{"compound": "MgYAu2Cd2", "space_group": "P-3m1", "method": "PET-OMAD-S (machine-learned potential)", "bulk modulus [GPa]": 80}